Calculated properties

formula, space group, system, theory, remark, result
Ga₂Ru, Fddd, -, HSE06 with spin–orbit coupling, -, undoped Seebeck coefficient (600 K) 372 μV/K; undoped Seebeck coefficient (900 K) 251 μV/K
Ca₂Ge₇O₁₆, P-4b2, calculated at 300 K, r²SCAN, -, frequency below which heat is carried (50%) 77 cm-1; frequency below which heat is carried (90%) 259 cm-1
lithium aluminum hexafluoride, Pna2₁, -, r²SCAN, -, powder d 0.01 pm/V; largest d with pump and harmonic polarised alike 0.02 pm/V; Miller ratio 0.012 pm/V
Sr2Co(SeO3)2Cl2, P21/c, -, r²SCAN+U and HSE06, -, highest polar longitudinal frequency 855 cm-1
K₂P₂Si, Ibam, -, r²SCAN+rVV10, -, highest phonon frequency 496 cm-1; highest longitudinal phonon frequency at gamma 496 cm-1; mean phonon frequency 212 cm-1; Debye temperature of the mean phonon frequency 406 K; widest phonon gap 31 cm-1; zero point energy 39.4 meV/atom
Ag2SiTe3, Cc, -, r²SCAN with spin–orbit coupling, "The undoped crystal's own electrons and holes change the coefficient by 10 μV/K or more up to 10¹⁸ per cm³ at 600 K and up to 10¹⁹ at 900 K, and the second set's often at heavier doping and lower temperature too. Those values hang on the gap, and on giving electrons and holes the same relaxation time. r2SCAN usually makes a gap too narrow. HSE06 gives these bands a gap of 0.94 eV", "undoped Seebeck coefficient (third, 300 K) -771 μV/K; undoped Seebeck coefficient (third, 600 K) -282 μV/K; undoped Seebeck coefficient (third, 900 K) -115 μV/K"
BaS₄SnZn, Fdd2, -, r²SCAN+rVV10 and r²SCAN, -, electron Frohlich coupling 1.25; electron polaron binding 40 meV; electron polaron mass 0.58 m_e; hole Frohlich coupling 2.26; hole polaron binding 74 meV; mean longitudinal polar phonon 31 meV
CrO₇P₂Sr, P2₁/c, -, r²SCAN+U and PBEsol+U, -, static dielectric constant 7.3
As₂Ni₄Sb₂Zr₃, I-42m, -, r²SCAN with spin–orbit coupling, "The undoped crystal's own electrons and holes change the coefficient by 10 μV/K or more up to 10¹⁸ per cm³ at 600 K and up to 10²⁰ at 900 K, and the second set's often at heavier doping and lower temperature too. Those values, of which some even have their sign reversed, hang on the gap, and on giving electrons and holes the same relaxation time. r2SCAN usually makes a gap too narrow. HSE06 gives these bands a gap of 0.75 eV", "undoped conductivity over relaxation time (a, 300 K) 2.6e-05 ×10¹⁸ per Ω m s; undoped conductivity over relaxation time (a, 600 K) 0.024 ×10¹⁸ per Ω m s; undoped conductivity over relaxation time (a, 900 K) 0.32 ×10¹⁸ per Ω m s; undoped conductivity over relaxation time (c, 300 K) 1.3e-05 ×10¹⁸ per Ω m s; undoped conductivity over relaxation time (c, 600 K) 0.020 ×10¹⁸ per Ω m s; undoped conductivity over relaxation time (c, 900 K) 0.32 ×10¹⁸ per Ω m s"
CaO₂V, R-3m, -, r²SCAN+U, -, rms displacement along one axis at 298 K (Ca) 0.065 Å; rms displacement along one axis at 298 K (V) 0.061 Å; rms displacement along one axis at 298 K (O) 0.069 Å
Ca2ScAlSe5, Cmc21, -, r²SCAN, -, elastic constant (C11) 111 GPa; elastic constant (C12) 26.0 GPa; elastic constant (C13) 20.9 GPa; elastic constant (C22) 74.2 GPa; elastic constant (C23) 39.3 GPa; elastic constant (C33) 55.6 GPa
SSc₄Se₅, C2/m, -, r²SCAN, without LO-TO splitting, highest zone-center phonon 318 cm-1